Simulation summary

Within r2SCAN, AgAsS (Pnma) is found to have a V/N of 23.4 Å^3/atom.
Within r2SCAN+rVV10, LaAgZnAs2 (lanthanum silver zinc arsenide) (P2/m) is found to have a V/N of 22.4 Å^3/atom.